Simulation summary

1. BaPdGe3 (space group I4mm): WC N(E) within ~0.2 eV of EF 0.380 states/eV per atom
2. B1 AlP: r²SCAN-L N(E) within ~0.2 eV of EF 0.314 states/eV per atom, average Fermi velocity 6.070 10⁵ m/s, energy difference ΔE with respect to the zincblende phase 377.0 meV per atom